With RPBE ΔSCF on r2SCAN+rVV10 geometries, we obtain for an N atom (bonded to 2 C and Si) of intact adsorbed SiH2(NMe2)2 on pristine (010) facet of Pnma NiSi (smallest lattice constant b) (adsorbed at a surface density of 0.89 × 10¹⁴ per cm²) (remark: its lab check passed, but had no case like this; the thin slab distorts; the surface is metastable, as it has a lower form; the hole is probably overscreened in this small cell) a core-level N 1s binding energy (from the Fermi level, calibrated to one measured line) of 399.17 eV.